trigonal Al4 Ga2 N3 P3 in P3m1, #156, neutral nitrogen vacancy (site 1 of 3), 48-atom supercell, referenced to the pure elements / PET-OMat-S (machine-learned potential) / defect formation energy: 3.61 eV